DFT results

[PBEsol on HSE06 geometries] ordered Hf0.5Zr0.5O2 (Pc), Al on the Hf site paired with W on the Hf site, polar orthorhombic phase, Hf and Zr in alternate (001) planes, charge -2, spin 3/2, about C1 symmetry, nucleus: Al with 6 O at 1.87 to 2.12 Å, part of the defect, 3.71 Å from the atom with the most spin: quadrupole coupling eQVzz/h of ²⁷Al = -7.01 MHz, net spin on the atom (in its Voronoi cell) = 0.003 electrons